Computed values

[B3LYP-D4/C-PCM with no outer waters] [Cr(C3H4N2)(H2O)5]3+ in water, octahedral, quartet, ligand bound by 1 ring N, protonated at ring N; ligand, in any protonation state: imidazole: bond length from Cr to the ligand's ring N = 2.004 Å, shortest bond length from Cr to water = 1.997 Å, longest bond length from Cr to water = 2.028 Å